Relaxed structures from a DFT study of Co on Ta's site in Ta2O5 (C2/c)

They can include metastable forms and reference structures, such as a clean host or a free molecule. Learned potentials proposed many of the starting structures, and made any amorphous part.

A periodic cell (CoO50Ta19, charge -2), relaxed in r2SCAN with forces of up to 0.14 eV/Å left:
70
Lattice="6.4114 -7.3006 0.0282 -7.7548 -2.4335 5.341 -5.068 -7.3006 -5.3974" pbc="T T T"
Ta -0.578 -13.463 -4.136
O -5.268 -6.731 -4.043
Ta -3.632 -11.036 -3.929
Co -3.511 -6.053 -3.819
O -1.743 -14.964 -3.399
O -1.805 -10.078 -3.382
O 2.171 -11.943 -2.837
O -4.319 -9.488 -2.834
O -0.755 -12.453 -2.569
O -7.17 -10.014 -2.589
O -0.759 -7.567 -2.546
O -3.282 -6.93 -2.052
O -3.29 -11.851 -2.02
O 3.12 -9.383 -2.005
Ta -1.479 -11.002 -1.47
Ta -7.844 -8.5 -1.478
Ta -1.474 -6.058 -1.475
O -6.091 -12.66 -1.364
O 0.311 -10.27 -1.389
O -6.072 -7.785 -1.389
O 0.326 -5.366 -1.362
Ta 2.091 -10.968 -1.317
Ta -4.281 -8.465 -1.318
Ta 2.105 -6.046 -1.215
Ta -4.375 -13.529 -1.145
O -2.421 -14.254 -0.696
O -8.872 -11.823 -0.725
O -2.464 -9.386 -0.71
O 3.979 -6.951 -0.66
O -2.46 -4.512 -0.706
O -4.975 -9.961 -0.157
O -4.978 -5.128 -0.153
O -4.945 -14.891 -0.07
O 1.452 -7.569 -0.134
O 1.434 -2.695 -0.089
O -7.859 -14.328 0.094
O -1.452 -11.904 0.143
O -7.827 -9.455 0.094
O -1.466 -7.02 0.101
O -1.448 -2.153 0.124
O -10.344 -10.059 0.622
O -3.958 -2.783 0.65
O -3.956 -12.491 0.677
O -3.961 -7.618 0.664
O 2.446 -5.212 0.675
Ta -8.607 -10.929 1.209
Ta -2.123 -8.535 1.222
Ta -8.545 -6.122 1.217
Ta -2.134 -3.661 1.229
O -6.779 -11.638 1.286
O -0.336 -9.216 1.319
O -6.757 -6.803 1.323
O -0.359 -4.382 1.313
Ta -5.018 -10.95 1.389
Ta -4.994 -6.066 1.432
Ta 1.453 -8.522 1.452
O -9.547 -7.652 1.937
O -3.128 -10.07 1.979
O -3.133 -5.203 1.986
O -5.623 -9.464 2.55
O 0.778 -7.069 2.576
O -5.633 -4.6 2.583
O -2.121 -7.55 2.788
O -8.53 -5.149 2.791
O -4.61 -2.1 3.345
O -4.627 -6.959 3.35
Ta -2.81 -10.945 3.906
Ta -2.788 -6.05 3.933
O -1.037 -10.219 3.993
Ta -5.684 -3.59 4.182

A periodic cell (CoO50Ta19, charge -2, atomic moments summing to 2 μB), relaxed in r2SCAN with forces of up to 0.15 eV/Å left:
70
Lattice="6.4114 -7.3006 0.0282 -7.7548 -2.4335 5.341 -5.068 -7.3006 -5.3974" pbc="T T T"
Ta -0.615 -13.459 -4.13
O -5.328 -6.785 -4.042
Ta -3.636 -11.038 -3.929
Co -3.539 -6.077 -3.841
O -1.761 -14.958 -3.386
O -1.805 -10.085 -3.385
O 2.129 -11.86 -2.84
O -4.32 -9.489 -2.837
O -0.751 -12.446 -2.562
O -7.166 -10.012 -2.586
O -0.767 -7.564 -2.553
O -3.294 -6.923 -2.074
O -3.292 -11.854 -2.019
O 3.128 -9.365 -1.996
Ta -1.475 -10.995 -1.466
Ta -7.847 -8.509 -1.472
Ta -1.47 -6.044 -1.485
O -6.081 -12.669 -1.356
O 0.297 -10.24 -1.367
O -6.076 -7.789 -1.381
O 0.329 -5.364 -1.353
Ta 2.083 -10.94 -1.308
Ta -4.288 -8.469 -1.318
Ta 2.105 -6.049 -1.222
Ta -4.363 -13.524 -1.143
O -2.425 -14.257 -0.685
O -8.857 -11.838 -0.738
O -2.47 -9.383 -0.719
O 3.971 -6.949 -0.662
O -2.463 -4.506 -0.705
O -4.971 -9.966 -0.158
O -4.975 -5.118 -0.155
O -4.956 -14.917 -0.084
O 1.451 -7.57 -0.132
O 1.435 -2.71 -0.097
O -7.858 -14.336 0.094
O -1.444 -11.894 0.145
O -7.823 -9.463 0.097
O -1.469 -7.021 0.089
O -1.444 -2.154 0.125
O -10.315 -10.108 0.6
O -3.952 -12.497 0.678
O -3.959 -7.618 0.651
O 2.441 -5.217 0.675
O -3.952 -2.77 0.677
Ta -8.595 -10.946 1.211
Ta -2.12 -8.532 1.213
Ta -8.532 -6.112 1.225
Ta -2.135 -3.66 1.23
O -6.766 -11.648 1.284
O -0.338 -9.218 1.321
O -6.746 -6.802 1.319
O -0.36 -4.385 1.318
Ta -5.01 -10.952 1.393
Ta -4.985 -6.066 1.423
Ta 1.449 -8.519 1.456
O -3.126 -10.065 1.978
O -9.511 -7.628 1.961
O -3.123 -5.208 1.982
O -5.631 -9.465 2.543
O 0.773 -7.064 2.583
O -5.624 -4.605 2.572
O -2.114 -7.556 2.782
O -8.52 -5.131 2.793
O -4.623 -6.965 3.344
O -4.612 -2.101 3.351
Ta -2.8 -10.935 3.915
Ta -2.781 -6.062 3.932
O -1.025 -10.219 3.999
Ta -5.674 -3.606 4.177

A periodic cell (CoO50Ta19, charge -2, atomic moments summing to 3.9 μB), relaxed in r2SCAN with forces of up to 0.15 eV/Å left:
70
Lattice="6.4114 -7.3006 0.0282 -7.7548 -2.4335 5.341 -5.068 -7.3006 -5.3974" pbc="T T T"
Ta -0.652 -13.463 -4.12
Ta -3.631 -11.002 -3.959
O -5.389 -6.834 -4.03
Co -3.61 -6.034 -3.986
O -1.783 -14.96 -3.378
O -1.801 -10.09 -3.387
O 2.096 -11.892 -2.829
O -4.306 -9.484 -2.84
O -0.772 -12.44 -2.552
O -7.171 -10.005 -2.58
O -0.765 -7.579 -2.548
O -3.298 -11.844 -2.015
O 3.133 -9.38 -1.996
O -3.276 -6.949 -2.002
Ta -1.434 -10.965 -1.454
Ta -7.842 -8.499 -1.468
Ta -1.487 -6.067 -1.484
O -6.074 -12.674 -1.36
O 0.323 -10.227 -1.351
O -6.075 -7.787 -1.369
Ta 2.108 -10.96 -1.308
Ta -4.277 -8.462 -1.313
O 0.321 -5.375 -1.341
Ta -4.311 -13.415 -1.237
Ta 2.093 -6.05 -1.224
O -2.433 -14.247 -0.694
O -8.852 -11.846 -0.743
O -2.462 -9.388 -0.71
O 3.957 -6.952 -0.659
O -2.464 -4.51 -0.695
O -4.964 -9.975 -0.155
O -4.97 -5.125 -0.152
O -4.92 -14.899 -0.147
O 1.448 -7.578 -0.131
O 1.423 -2.721 -0.132
O -7.849 -14.345 0.103
O -1.446 -11.889 0.135
O -7.833 -9.455 0.102
O -1.455 -7.022 0.116
O -1.449 -2.165 0.122
O -10.321 -10.145 0.595
O -3.956 -12.505 0.676
O -3.961 -7.631 0.674
O 2.431 -5.212 0.679
O -3.951 -2.775 0.693
Ta -8.593 -10.945 1.206
Ta -2.122 -8.526 1.22
Ta -8.538 -6.113 1.234
Ta -2.127 -3.668 1.241
O -6.766 -11.651 1.278
O -0.34 -9.231 1.335
O -6.745 -6.794 1.318
O -0.352 -4.377 1.336
Ta -5.006 -10.954 1.393
Ta 1.447 -8.542 1.442
Ta -4.983 -6.07 1.426
O -3.132 -10.064 1.988
O -9.48 -7.613 1.992
O -3.116 -5.214 1.986
O -5.641 -9.472 2.546
O 0.769 -7.046 2.563
O -5.616 -4.604 2.568
O -2.113 -7.566 2.798
O -8.507 -5.108 2.786
O -4.62 -6.966 3.356
O -4.62 -2.089 3.356
Ta -2.798 -10.929 3.92
Ta -2.782 -6.076 3.94
O -1.022 -10.211 4.013
Ta -5.666 -3.593 4.164

A periodic cell (CoO50Ta19, atomic moments summing to 1.8 μB), relaxed in r2SCAN with forces of up to 0.28 eV/Å left:
70
Lattice="6.4114 -7.3006 0.0282 -7.7548 -2.4335 5.341 -5.068 -7.3006 -5.3974" pbc="T T T"
Ta -0.608 -13.453 -4.111
Ta -3.619 -10.978 -4.001
O -5.26 -6.752 -4.002
Co -3.536 -6.042 -3.837
O -1.759 -14.949 -3.388
O -1.806 -10.084 -3.376
O 2.153 -11.955 -2.839
O -4.309 -9.495 -2.841
O -0.775 -12.429 -2.563
O -7.179 -10.018 -2.582
O -0.764 -7.573 -2.54
O -3.289 -6.919 -2.111
O -3.307 -11.839 -2.03
O 3.123 -9.395 -2.007
Ta -1.407 -10.924 -1.463
Ta -7.839 -8.519 -1.486
Ta -1.439 -6.066 -1.462
O 0.353 -10.24 -1.355
O -6.08 -7.785 -1.393
O 0.337 -5.355 -1.357
Ta -4.247 -13.316 -1.277
O -6.062 -12.727 -1.322
Ta 2.135 -10.973 -1.289
Ta -4.292 -8.479 -1.317
Ta 2.12 -6.048 -1.215
O -2.514 -14.288 -0.681
O -8.883 -11.827 -0.717
O -2.46 -9.379 -0.729
O -2.454 -4.518 -0.701
O 3.974 -6.954 -0.646
O -4.967 -9.982 -0.17
O -4.974 -5.134 -0.163
O 1.417 -2.696 -0.151
O 1.441 -7.547 -0.112
O -4.936 -14.97 0.062
O -7.828 -14.356 0.102
O -1.494 -11.915 0.108
O -7.844 -9.451 0.098
O -1.476 -7.028 0.102
O -1.448 -2.161 0.127
O -10.381 -10.062 0.637
O -3.963 -7.626 0.646
O -3.959 -2.786 0.642
O -4 -12.546 0.671
O 2.471 -5.198 0.689
Ta -8.599 -10.923 1.208
Ta -2.132 -8.536 1.238
Ta -8.541 -6.11 1.217
Ta -2.108 -3.681 1.235
O -6.788 -11.637 1.292
O -0.34 -9.219 1.316
O -6.761 -6.8 1.305
O -0.338 -4.387 1.332
Ta -5.026 -10.947 1.399
Ta 1.449 -8.548 1.433
Ta -4.987 -6.077 1.42
O -9.572 -7.665 1.946
O -3.137 -10.079 1.973
O -3.126 -5.207 1.993
O -5.631 -9.47 2.554
O 0.757 -7.09 2.626
O -5.638 -4.594 2.554
O -2.123 -7.556 2.798
O -8.534 -5.146 2.784
O -4.619 -2.093 3.343
O -4.619 -6.955 3.353
Ta -2.808 -10.941 3.917
Ta -2.798 -6.064 3.942
O -1.037 -10.203 3.995
Ta -5.681 -3.581 4.128

A periodic cell (CoO50Ta19, atomic moments summing to 3.8 μB), relaxed in r2SCAN with forces of up to 0.26 eV/Å left:
70
Lattice="6.4114 -7.3006 0.0282 -7.7548 -2.4335 5.341 -5.068 -7.3006 -5.3974" pbc="T T T"
Ta -0.672 -13.44 -4.115
Ta -3.628 -10.977 -3.996
O -5.325 -6.779 -3.987
Co -3.578 -6.104 -3.87
O -1.778 -14.942 -3.374
O -1.805 -10.09 -3.378
O 2.139 -11.893 -2.834
O -4.313 -9.492 -2.844
O -0.766 -12.42 -2.565
O -7.174 -10.012 -2.576
O -0.767 -7.574 -2.547
O -3.303 -6.923 -2.132
O -3.306 -11.844 -2.033
O 3.136 -9.375 -2
Ta -1.4 -10.915 -1.451
Ta -7.845 -8.521 -1.476
Ta -1.439 -6.049 -1.483
O -6.084 -7.788 -1.378
O 0.336 -5.351 -1.352
Ta -4.237 -13.317 -1.267
O -6.053 -12.731 -1.314
Ta 2.136 -10.956 -1.292
O 0.345 -10.215 -1.335
Ta -4.303 -8.488 -1.309
Ta 2.116 -6.05 -1.231
O -2.512 -14.29 -0.676
O -8.869 -11.838 -0.728
O -2.465 -9.377 -0.736
O 3.965 -6.951 -0.652
O -2.455 -4.509 -0.701
O -4.964 -9.993 -0.172
O -4.971 -5.123 -0.162
O 1.44 -7.545 -0.112
O 1.422 -2.694 -0.147
O -4.97 -15.01 0.044
O -7.834 -14.358 0.1
O -1.484 -11.913 0.104
O -7.851 -9.46 0.105
O -1.484 -7.027 0.085
O -1.442 -2.155 0.129
O -10.348 -10.098 0.627
O -3.963 -7.627 0.633
O -3.989 -12.549 0.675
O 2.463 -5.201 0.689
O -3.95 -2.77 0.674
Ta -8.574 -10.949 1.214
Ta -2.127 -8.528 1.227
Ta -8.532 -6.113 1.23
Ta -2.114 -3.672 1.238
O -6.767 -11.655 1.293
O -0.344 -9.226 1.316
O -6.75 -6.8 1.304
O -0.342 -4.383 1.333
Ta -5.008 -10.954 1.403
Ta 1.44 -8.543 1.434
Ta -4.98 -6.076 1.41
O -3.134 -10.07 1.971
O -9.53 -7.645 1.962
O -3.119 -5.208 1.99
O -5.641 -9.471 2.542
O -5.634 -4.596 2.544
O 0.752 -7.094 2.636
O -2.116 -7.557 2.792
O -8.518 -5.126 2.786
O -4.617 -6.961 3.348
O -4.618 -2.093 3.35
Ta -2.794 -10.931 3.921
Ta -2.787 -6.07 3.939
O -1.021 -10.198 4.015
Ta -5.664 -3.593 4.116

A periodic cell (CoO50Ta19, charge +2, atomic moments summing to 3.7 μB), relaxed in r2SCAN with forces of up to 0.63 eV/Å left:
70
Lattice="6.4114 -7.3006 0.0282 -7.7548 -2.4335 5.341 -5.068 -7.3006 -5.3974" pbc="T T T"
O -5.453 -6.878 -4.209
Ta -1.013 -13.274 -4.145
Ta -3.676 -10.816 -3.984
Co -3.276 -6.135 -3.656
O -1.779 -14.914 -3.384
O -1.777 -10.04 -3.378
O -4.305 -9.375 -2.871
O 2.275 -12.035 -2.833
O -0.782 -12.412 -2.553
O -7.178 -9.98 -2.567
O -0.7 -7.582 -2.497
O -3.277 -11.734 -2.088
O 3.15 -9.411 -2.033
O -3.21 -6.968 -1.953
Ta -7.839 -8.502 -1.479
Ta -4.162 -13.199 -1.367
Ta -1.356 -10.834 -1.44
O 0.421 -10.24 -1.373
O -6.073 -7.757 -1.386
Ta -1.357 -6.08 -1.374
O -6.025 -12.783 -1.281
Ta 2.203 -10.996 -1.288
Ta 2.131 -6.083 -1.335
O 0.378 -5.318 -1.333
Ta -4.308 -8.477 -1.238
O -2.612 -14.313 -0.677
O -8.873 -11.784 -0.716
O -2.425 -9.36 -0.703
O 3.932 -6.933 -0.708
O -2.406 -4.513 -0.679
O -4.928 -10.042 -0.21
O -4.929 -5.146 -0.181
O 1.436 -2.609 -0.164
O 1.453 -7.535 -0.139
O -7.896 -14.309 0.124
O -1.497 -11.913 0.064
O -7.841 -9.436 0.112
O -1.434 -2.131 0.131
O -1.41 -7.014 0.201
O -5.936 -15.851 0.485
O -4.01 -12.618 0.632
O -3.939 -2.775 0.637
O -10.306 -9.957 0.724
O -3.943 -7.65 0.666
O 2.4 -5.163 0.698
Ta -8.479 -10.934 1.245
Ta -8.5 -6.09 1.207
Ta -2.114 -3.642 1.244
O -6.727 -11.688 1.296
O -0.327 -9.255 1.311
Ta -2.104 -8.536 1.278
O -6.727 -6.785 1.28
Ta -4.954 -10.998 1.383
Ta 1.431 -8.534 1.404
Ta -4.952 -6.087 1.403
O -0.329 -4.329 1.366
O -3.139 -10.092 1.957
O -9.426 -7.676 1.991
O -3.111 -5.192 2.006
O -5.66 -9.477 2.453
O -5.632 -4.567 2.491
O 0.771 -7.067 2.606
O -2.127 -7.576 2.846
O -8.518 -5.118 2.762
O -4.62 -6.942 3.344
O -4.61 -2.066 3.337
Ta -2.781 -10.918 3.918
Ta -2.774 -6.045 3.939
O -1.003 -10.215 3.966
Ta -5.621 -3.59 4.036

A periodic cell (CoO50Ta19, charge +4), relaxed in r2SCAN with forces of up to 0.48 eV/Å left:
70
Lattice="6.4114 -7.3006 0.0282 -7.7548 -2.4335 5.341 -5.068 -7.3006 -5.3974" pbc="T T T"
Ta -0.936 -13.284 -4.142
Ta -3.634 -10.832 -3.958
Co -3.139 -6.159 -3.931
O 1.333 -13.491 -3.791
O -1.791 -10.092 -3.367
O -1.769 -14.932 -3.319
O 1.947 -12.358 -3.293
O -4.336 -9.4 -2.886
O -7.125 -10.12 -2.576
O -0.818 -12.429 -2.535
O -0.717 -7.594 -2.536
O -3.222 -6.942 -2.094
O -3.313 -11.763 -2.018
O 3.119 -9.483 -2.034
Ta -7.782 -8.694 -1.589
O -6.165 -12.632 -1.354
Ta -1.427 -10.876 -1.431
O 0.37 -10.254 -1.39
O -6.101 -7.791 -1.414
Ta -1.43 -6.151 -1.413
O 0.319 -5.348 -1.351
Ta -4.391 -13.14 -1.283
Ta -4.301 -8.431 -1.288
Ta 2.06 -6.074 -1.274
Ta 2.141 -10.809 -0.989
O -8.924 -11.816 -0.717
O -2.456 -9.371 -0.707
O -2.483 -4.537 -0.689
O 3.961 -6.96 -0.628
O -2.845 -14.518 -0.526
O -4.241 -15.029 -0.251
O -4.988 -5.188 -0.26
O -4.946 -10.001 -0.197
O 1.425 -2.67 -0.166
O 1.448 -7.539 -0.104
O -7.874 -14.312 0.099
O -1.515 -11.97 0.074
O -7.884 -9.499 0.101
O -1.449 -7.031 0.189
O -1.485 -2.193 0.169
O -3.971 -7.644 0.637
O -4.008 -12.559 0.657
O -10.275 -10.06 0.666
O 2.461 -5.188 0.733
O -4.02 -2.764 0.659
Ta -8.441 -11.016 1.236
Ta -2.007 -3.796 1.19
O -6.702 -11.732 1.301
Ta -2.137 -8.546 1.277
O -6.791 -6.818 1.26
Ta -8.522 -6.031 1.281
Ta -4.962 -10.928 1.401
O -0.355 -9.243 1.359
Ta -5.012 -6.103 1.353
O -0.276 -4.448 1.358
Ta 1.343 -8.399 1.528
O -3.166 -5.216 1.95
O -3.138 -10.107 2.019
O -9.524 -7.639 2.016
O -5.67 -9.483 2.514
O -5.684 -4.593 2.466
O 0.715 -6.963 2.6
O -2.141 -7.573 2.836
O -8.492 -5.126 2.848
O -4.669 -6.955 3.332
O -4.604 -2.121 3.278
Ta -2.89 -6.084 3.903
Ta -2.783 -10.91 3.978
Ta -5.654 -3.634 4.026
O -1.025 -10.2 4.119

A periodic cell (CoO50Ta19, charge -4, atomic moments summing to 2.1 μB), relaxed in r2SCAN with forces of up to 0.17 eV/Å left:
70
Lattice="6.4114 -7.3006 0.0282 -7.7548 -2.4335 5.341 -5.068 -7.3006 -5.3974" pbc="T T T"
Ta -0.632 -13.468 -4.145
O -5.419 -6.87 -4.05
Ta -3.643 -11.03 -3.915
Co -3.554 -6.119 -3.844
O -1.778 -14.964 -3.385
O -1.798 -10.081 -3.406
O 2.127 -11.884 -2.814
O -4.323 -9.473 -2.847
O -0.747 -12.453 -2.552
O -7.161 -9.999 -2.589
O -0.769 -7.577 -2.561
O -3.275 -11.809 -2.048
O 3.141 -9.366 -1.989
O -3.278 -6.985 -1.899
Ta -1.458 -10.996 -1.487
Ta -7.853 -8.489 -1.481
Ta -1.532 -6.064 -1.528
O -6.092 -12.628 -1.373
O 0.304 -10.219 -1.381
O -6.083 -7.782 -1.357
Ta 2.085 -10.955 -1.306
Ta -4.302 -8.495 -1.289
O 0.311 -5.387 -1.337
Ta -4.381 -13.527 -1.158
Ta 2.07 -6.043 -1.216
O -8.84 -11.845 -0.755
O -2.418 -14.24 -0.696
O -2.467 -9.401 -0.703
O 3.957 -6.943 -0.675
O -2.464 -4.502 -0.696
O -4.975 -14.901 -0.203
O -4.973 -9.986 -0.138
O 1.454 -7.591 -0.143
O -4.976 -5.117 -0.145
O 1.429 -2.708 -0.104
O -7.852 -14.333 0.1
O -1.425 -11.882 0.132
O -7.811 -9.46 0.086
O -1.437 -7.018 0.111
O -1.444 -2.157 0.107
O -10.28 -10.136 0.584
O -3.947 -12.5 0.674
O -3.97 -7.633 0.696
O 2.408 -5.21 0.661
O -3.948 -2.765 0.702
Ta -8.582 -10.948 1.189
Ta -2.105 -8.503 1.186
Ta -8.528 -6.095 1.225
Ta -2.143 -3.647 1.222
O -6.751 -11.663 1.281
O -0.338 -9.242 1.331
O -6.74 -6.792 1.32
O -0.366 -4.371 1.322
Ta -4.999 -10.964 1.426
Ta -4.981 -6.063 1.441
Ta 1.436 -8.515 1.466
O -3.13 -10.058 1.98
O -9.435 -7.597 1.976
O -3.113 -5.207 1.98
O -5.649 -9.469 2.543
O 0.776 -7.027 2.528
O -5.609 -4.599 2.575
O -2.113 -7.561 2.791
O -8.496 -5.096 2.785
O -4.634 -6.965 3.355
O -4.611 -2.087 3.359
Ta -2.79 -10.906 3.904
Ta -2.766 -6.075 3.925
O -1.015 -10.201 4.006
Ta -5.671 -3.606 4.197

A periodic cell (CoO50Ta19, charge -3, atomic moments summing to 3 μB), relaxed in r2SCAN with forces of up to 0.24 eV/Å left:
70
Lattice="6.4114 -7.3006 0.0282 -7.7548 -2.4335 5.341 -5.068 -7.3006 -5.3974" pbc="T T T"
Ta -0.642 -13.464 -4.135
O -5.42 -6.866 -4.056
Ta -3.637 -11.025 -3.926
Co -3.578 -6.104 -3.882
O -1.777 -14.962 -3.379
O -1.792 -10.08 -3.398
O 2.109 -11.864 -2.828
O -4.312 -9.469 -2.847
O -0.748 -12.448 -2.551
O -7.165 -10.001 -2.583
O -0.765 -7.573 -2.551
O -3.275 -11.811 -2.044
O 3.135 -9.371 -1.995
O -3.268 -6.964 -1.937
Ta -1.461 -10.997 -1.47
Ta -7.848 -8.494 -1.469
Ta -1.496 -6.06 -1.481
O -6.091 -12.628 -1.38
O 0.305 -10.226 -1.365
O -6.077 -7.787 -1.358
Ta 2.086 -10.95 -1.31
Ta -4.284 -8.476 -1.304
O 0.322 -5.376 -1.339
Ta -4.377 -13.515 -1.176
Ta 2.09 -6.047 -1.224
O -8.843 -11.841 -0.75
O -2.422 -14.246 -0.691
O -2.464 -9.39 -0.7
O 3.957 -6.949 -0.672
O -2.462 -4.506 -0.695
O -4.982 -14.9 -0.222
O -4.967 -9.98 -0.149
O 1.456 -7.587 -0.147
O -4.971 -5.121 -0.147
O 1.434 -2.708 -0.109
O -7.854 -14.334 0.098
O -1.438 -11.887 0.141
O -7.818 -9.458 0.097
O -1.438 -7.017 0.124
O -1.445 -2.16 0.118
O -10.294 -10.146 0.586
O -3.953 -12.502 0.671
O -3.961 -7.632 0.686
O 2.417 -5.21 0.662
O -3.947 -2.766 0.695
Ta -8.587 -10.947 1.206
Ta -2.114 -8.527 1.211
Ta -8.541 -6.115 1.23
Ta -2.142 -3.654 1.236
O -6.756 -11.657 1.28
O -0.337 -9.233 1.334
O -6.744 -6.794 1.321
O -0.361 -4.369 1.322
Ta -5.002 -10.96 1.402
Ta -4.984 -6.068 1.431
Ta 1.442 -8.513 1.456
O -3.127 -10.064 1.985
O -9.459 -7.606 2.001
O -3.117 -5.212 1.982
O -5.64 -9.468 2.538
O 0.784 -7.021 2.522
O -5.613 -4.605 2.573
O -2.113 -7.563 2.792
O -8.509 -5.108 2.786
O -4.626 -6.966 3.35
O -4.615 -2.09 3.353
Ta -2.795 -10.926 3.916
Ta -2.769 -6.066 3.934
O -1.019 -10.214 4
Ta -5.668 -3.603 4.183

A periodic cell (CoO50Ta19, charge -1, atomic moments summing to 0.9 μB), relaxed in r2SCAN with forces of up to 0.25 eV/Å left:
70
Lattice="6.4114 -7.3006 0.0282 -7.7548 -2.4335 5.341 -5.068 -7.3006 -5.3974" pbc="T T T"
Ta -0.599 -13.458 -4.125
Ta -3.624 -11.017 -3.955
O -5.254 -6.707 -4.044
Co -3.519 -6.011 -3.848
O -1.746 -14.963 -3.396
O -1.81 -10.085 -3.373
O 2.175 -11.937 -2.855
O -4.314 -9.501 -2.829
O -0.768 -12.446 -2.565
O -7.173 -10.021 -2.585
O -0.767 -7.569 -2.546
O -3.288 -6.922 -2.096
O -3.31 -11.876 -1.998
O 3.117 -9.387 -1.999
Ta -1.451 -10.974 -1.461
Ta -7.838 -8.51 -1.484
Ta -1.46 -6.062 -1.47
O 0.326 -10.264 -1.373
O -6.071 -7.784 -1.399
O 0.329 -5.361 -1.362
O -6.078 -12.696 -1.333
Ta 2.113 -10.969 -1.302
Ta -4.282 -8.47 -1.318
Ta -4.317 -13.445 -1.203
Ta 2.11 -6.049 -1.216
O -2.449 -14.274 -0.689
O -8.881 -11.826 -0.719
O -2.464 -9.386 -0.717
O -2.46 -4.516 -0.703
O 3.977 -6.95 -0.65
O -4.979 -9.961 -0.161
O -4.976 -5.134 -0.164
O 1.446 -7.564 -0.128
O 1.427 -2.698 -0.105
O -4.919 -14.927 -0.045
O -7.855 -14.333 0.104
O -1.458 -11.909 0.137
O -7.836 -9.458 0.095
O -1.473 -7.024 0.099
O -1.448 -2.158 0.131
O -10.369 -10.051 0.63
O -3.961 -2.79 0.635
O -3.964 -12.494 0.688
O -3.962 -7.618 0.652
O 2.462 -5.213 0.688
Ta -8.6 -10.931 1.207
Ta -2.131 -8.535 1.233
Ta -8.545 -6.108 1.221
Ta -2.12 -3.676 1.234
O -6.785 -11.637 1.292
O -0.338 -9.214 1.317
O -6.759 -6.804 1.318
O -0.349 -4.391 1.324
Ta -5.016 -10.946 1.387
Ta 1.453 -8.537 1.439
Ta -4.995 -6.07 1.427
O -9.568 -7.65 1.936
O -3.133 -10.071 1.982
O -3.132 -5.206 1.99
O -5.625 -9.466 2.554
O 0.772 -7.074 2.586
O -5.637 -4.599 2.573
O -2.121 -7.552 2.795
O -8.528 -5.148 2.797
O -4.616 -2.101 3.341
O -4.623 -6.958 3.351
Ta -2.812 -10.943 3.916
Ta -2.799 -6.06 3.939
O -1.039 -10.214 3.994
Ta -5.686 -3.583 4.157

A periodic cell (CoO50Ta19, charge -1, atomic moments summing to 2.9 μB), relaxed in r2SCAN with forces of up to 0.28 eV/Å left:
70
Lattice="6.4114 -7.3006 0.0282 -7.7548 -2.4335 5.341 -5.068 -7.3006 -5.3974" pbc="T T T"
Ta -0.629 -13.45 -4.111
Ta -3.624 -10.993 -3.987
O -5.301 -6.75 -4.017
Co -3.574 -6.004 -3.88
O -1.763 -14.949 -3.379
O -1.803 -10.103 -3.377
O 2.073 -11.826 -2.819
O -4.304 -9.492 -2.845
O -0.777 -12.431 -2.55
O -7.166 -10.019 -2.576
O -0.777 -7.57 -2.559
O -3.311 -6.905 -2.114
O -3.319 -11.858 -2.011
O 3.133 -9.357 -1.991
Ta -1.414 -10.939 -1.456
Ta -7.842 -8.523 -1.473
Ta -1.47 -6.059 -1.487
O -6.077 -7.785 -1.395
O 0.322 -5.367 -1.365
O -6.058 -12.723 -1.329
Ta 2.114 -10.932 -1.284
O 0.318 -10.202 -1.316
Ta -4.29 -8.467 -1.322
Ta -4.263 -13.359 -1.238
Ta 2.105 -6.049 -1.221
O -2.478 -14.281 -0.679
O -8.848 -11.857 -0.748
O -2.466 -9.379 -0.734
O -2.465 -4.507 -0.701
O 3.971 -6.953 -0.648
O -4.963 -9.973 -0.166
O -4.978 -5.115 -0.153
O 1.419 -2.737 -0.157
O 1.445 -7.554 -0.112
O -4.942 -14.972 -0.001
O -7.843 -14.354 0.103
O -1.478 -11.908 0.124
O -7.822 -9.46 0.102
O -1.477 -7.026 0.083
O -1.441 -2.162 0.128
O -10.31 -10.172 0.581
O -3.958 -7.624 0.637
O -3.978 -12.525 0.68
O 2.457 -5.211 0.692
O -3.944 -2.766 0.701
Ta -8.597 -10.948 1.2
Ta -2.128 -8.537 1.22
Ta -8.537 -6.11 1.224
Ta -2.114 -3.679 1.24
O -6.766 -11.652 1.28
O -0.339 -9.22 1.321
O -6.756 -6.804 1.309
O -0.342 -4.39 1.336
Ta -5.018 -10.952 1.395
Ta 1.449 -8.54 1.447
Ta -4.988 -6.069 1.418
O -9.574 -7.636 1.946
O -3.127 -10.07 1.975
O -3.111 -5.22 1.981
O -5.636 -9.468 2.55
O 0.76 -7.087 2.627
O -5.616 -4.61 2.557
O -2.111 -7.569 2.786
O -8.526 -5.139 2.79
O -4.615 -6.973 3.349
O -4.611 -2.097 3.353
Ta -2.8 -10.933 3.923
Ta -2.784 -6.083 3.937
O -1.02 -10.218 4.002
Ta -5.664 -3.594 4.153
